PBE run on K2Mn3S4 in C222, no. 21 finished: formation energy = -0.9 eV per atom
PBEsol run on PtCuBe2 in Fm-3m, no. 225 finished: formation energy = -0.5 eV per atom
r2SCAN run on Ti3CoB2 in Amm2, no. 38 finished: formation energy = -0.7 eV per atom
PBE run on C15 CaIr2 finished: formation energy = -0.4 eV per atom